*CH2C(CH2)N → *CH2CN + *CH2 on the Si-terminated (111) facet of CoSi2 / RPBE//rev-vdW-DF2 / activation barrier from the adsorbed reactant: 1.78 eV
reaction Ru(C2H5)Cp(CO)* → RuCp(CO)* + C2H5* on Ru(10-11) / RPBE//rev-vdW-DF2 (remark: a bond is so stretched that an adsorbate may be little more than its pieces; the barrier may be far too high, as the path may not begin at the reactant's lowest pose; the path may not begin at the reactant's pose) / activation barrier from the adsorbed reactant: 1.20 eV
surface reaction CH3O_ads → HCHO_ads + H_ads on TiN(100), N/Ti termination / optB88-vdW//rev-vdW-DF2 (remark: the same calculation in rev-vdW-DF2 missed its lab check) / activation barrier from the adsorbed reactant: 1.77 eV
surface reaction Al(N(CH3)2)F2(ads) → Al(N(CH3)2)F(ads) + F(ads) on aluminum-terminated Al3Ti(110) / optB88-vdW//rev-vdW-DF2 (remark: the same calculation in rev-vdW-DF2 missed its lab check) / activation barrier from the adsorbed reactant: 0.64 eV / energy of the transition state relative to the gas-phase reactant: -1.88 eV
HBr* → Br* + H* step on silicon-terminated C54-TiSi2(111) / r2SCAN+rVV10//rev-vdW-DF2 (remark: the same calculation in rev-vdW-DF2 missed its lab check; the saddle is mainly another motion than the bond's breaking) / activation barrier from the adsorbed reactant: 0.00 eV / energy of the transition state relative to the gas-phase reactant: -0.26 eV
CCHCCHCO* → CHCCHC* + CO* on Rh(111) / RPBE//rev-vdW-DF2 / activation barrier from the adsorbed reactant: 0.61 eV
the reaction BN* → B* + N* on Si-terminated IrSi(011) (axes b < a < c) / r2SCAN+rVV10//rev-vdW-DF2 (remark: the same calculation in rev-vdW-DF2 missed its lab check) / activation barrier from the adsorbed reactant: 2.96 eV
the reaction Al(CH3)2F* → Al(CH3)F* + CH3* on Mo(111) / r2SCAN+rVV10//rev-vdW-DF2 (remark: the same calculation in rev-vdW-DF2 missed its lab check; the saddle has no imaginary mode on a rigid slab) / activation barrier from the adsorbed reactant: 0.49 eV / energy of the transition state relative to the gas-phase reactant: -3.09 eV